Calculated properties

Crystal  System  Theory  Remark  Result
(100) face of Si0.5Ge0.5 with a dimer reconstruction of 2×1 periodicity and one chemisorbed chlorine per dimer atom  one impact of a neutral 25 eV Ar atom, incident along the normal, aimed at a point 0.1 Å from the middle of the widest gap between the top atoms, on a line that passes 1.85 Å from Ge 1.2 Å below the top and 0.23 Å from Ge 2.5 Å below the top, slab at 0 K, depths below the host's highest atom, negative above it  r²SCAN molecular dynamics  one trajectory, not a mean  projectile depth in the 1.2 fs snapshot -4.56 Å; projectile depth in the 7.1 fs snapshot -3.91 Å; projectile depth in the 13 fs snapshot -3.26 Å; projectile depth in the 19 fs snapshot -2.61 Å; projectile depth in the 25 fs snapshot -1.96 Å; projectile depth in the 31.1 fs snapshot -1.31 Å
rearranged form of amorphous SiO2 with F  one impact of a neutral 5 eV Cl atom, incident along the normal, aimed at a point 0.1 Å from the highest Si atom, on a line that passes 0.89 Å from F 0.8 Å above the top and 0.10 Å from Si 0.4 Å below the top, slab at 0 K, depths below the host's highest atom, negative above it  r²SCAN molecular dynamics  one trajectory, not a mean; a learned potential made the glass  projectile depth in the 112.4 fs snapshot -1.33 Å; projectile depth in the 154.3 fs snapshot -1.46 Å; projectile depth in the 190.3 fs snapshot -2.01 Å; projectile depth in the 217.3 fs snapshot -2.56 Å